Task: estimate the TM result for PdPt7 [Fm-3m].
Answer: heat of formation -0.01 eV per atom

Q: What does r²SCAN+rVV10 give for Cu6Ni [C2/m] (+1.5% uniaxial deformation along [010])?
A: The cell volume per atom is 11.2 Å³ per atom.

Task: estimate the DFT-r2SCAN result for AlGaCu2Se4 [Aem2].
Answer: cell volume per atom 21.8 Å³ per atom

Task: estimate the DFT-PBEsol result for Sn2Ti5ZrO [Cm].
Answer: cell volume per atom 16.3 Å³ per atom

Task: estimate the DFT (LDA) result for Li4Rb3KTe4 [I4mm] (remark: doubtful).
Answer: orientationally averaged effective hole mass (harmonic average) 0.698 m0

Q: What does r²SCANh give for Mg7CdS6Se2 [P3m1]?
A: The computed lowest direct band-gap energy E_dir is 3.549 eV.

Task: estimate the HSE06+D3(BJ) result for C16H22O8 [P-1] (at p = 2 GPa) (remark: doubtful: the cell isn't fully relaxed).
Answer: computed lowest direct band-gap energy E_dir 3.850 eV and orientationally averaged effective hole mass (harmonic average) 2.541 m0

Q: What does PET-OMat-S (machine-learned potential) give for Pb5Se4Te [I4/mmm]?
A: The heat of formation is -0.52 eV per atom.

Task: estimate the DFT-r2SCAN result for Al3Ga5N5As3 [Pm].
Answer: density of states within about 0.4 eV of the Fermi energy 0.115 states/eV per atom

Task: estimate the DFT-PBEsol result for Rb2LiAlH6 [Fm-3m].
Answer: heat of formation -0.29 eV per atom

Task: estimate the DFT-HSE06 result for Al3Cu2Ir2 [I4mm].
Answer: heat of formation -0.64 eV per atom

Q: What does DFT-PBEsol give for CdPbSn2S4 [Cmmm] (remark: without LO-TO splitting)?
A: The highest Γ-point phonon frequency is 242 cm⁻¹.